| compound | space group | system | method | result |
|---|---|---|---|---|
| Au₃Cu | No. 123 | - | rev-vdW-DF2 | DOS within ~0.2 eV of E_F 0.295 states/eV per atom; mean Fermi speed 10.99 10⁵ m/s |
| MoCo₂ | No. 63 | at 10 GPa | MACE-MPA-0 (machine-learned potential) | cell volume per atom 11.6 A^3/atom |
| Ba₂LaTaO₆ | No. 14 | - | GGA-PBEsol | cell volume per atom 15.8 A^3/atom |
| ordered CaGa₁.₅Al₀.₅ | No. 8 | - | LDA | formation enthalpy -0.53 eV per atom |